{"compound": "Al(CH3)2_ads + MoF6_ads → Al(CH3)2F_ads + MoF5_ads over Mo(111)", "method": "harmonic transition-state theory on r2SCAN+rVV10//rev-vdW-DF2", "remark": "the same calculation in rev-vdW-DF2 missed its lab check on barriers", "log10 of the backward rate constant in s⁻¹ (300 °C, per site at unit coverages)": -11.4}